Calculated properties

When Lu₂Fe₃Co in No. 166 is calculated with r2SCAN meta-GGA, the largest atomic magnetic moment is 2.61 Bohr magnetons, the magnetization is 0.88 T, the abs(P(E_F)) is 9 % and the energetic preference for ferromagnetism over the lowest-lying alternative ordering is 163 meV per magnetic atom. We ran GGA-PBEsol on MgGeTeO₆ in No. 149 and found that its E_f is -1.70 eV/atom. We ran HSE06 hybrid DFT on FeAsO₄ (ferric arsenate) in No. 109 and found that its calculated minimum vertical gap between the valence and conduction bands is 2.48 eV. We ran r2SCAN meta-GGA on Ta₂Ni₃Ir₂Pt in No. 6 and found that its E_f is -0.55 eV/atom.